Simulation summary

[r²SCAN] amorphous indium gallium zinc oxide with an atomic ratio of In:Ga:Zn = 2:3:1, O atom (bonded to 2 Ga and 1 Zn; 3.33 Å from the defect) at interstitial H (charge +1; as a hydroxyl; nearest metals Zn at 2.3 Å, Ga at 2.6 Å, In at 2.6 Å, In at 2.7 Å and Ga at 2.9 Å) (remark: not checked against measurements; a learned potential made the glass; without the cell's charged background, about 0.2 eV higher per unit of positive charge; with the core hole its sign may differ): initial-state O 1s core-level binding energy shift relative to the O average in the defect-free film = -0.03 eV, change in the atom's initial-state O 1s binding energy on introducing the defect = 0.11 eV
[RPBE on r2SCAN geometries] tungsten monocarbide (WC) [P-6m2, hexagonal], Sb_W defect (remark: not checked against measurements): defect formation energy of dissolved Sb, chemical potentials fixed by bulk Sb and bulk W = 6.18 eV